DFT results

- Y2Pd5Si2 [P4/mmm], neutral Y vacancy (12-fold site), 36-atom cell, from the pure elements: r2SCAN+SOC (remark: doubtful) E_f 4.37 eV